With r²SCAN, we obtain for Al3As2P in Cc (remark: doubtful: it includes the strain energy of another functional's geometry) an energy of mixing from AlP and AlAs in the F-43m structure of 3.399 meV/atom.

Calculations on ordered AlAs0.25P0.75 in P-43m with LDA (remark: doubtful: it includes the strain energy of another functional's geometry) yield an energy of mixing from AlP and AlAs in the F-43m structure of 4.823 meV/atom.

With HSEsol, we obtain for ordered AlAs0.75P0.25 in P-43m (remark: doubtful: it includes the strain energy of another functional's geometry) an energy of mixing from AlP and AlAs in the F-43m structure of 4.870 meV/atom.

With PBEsol, we obtain for Al2AsP in P-4m2 an energy of mixing from AlP and AlAs in the F-43m structure of 6.752 meV/atom.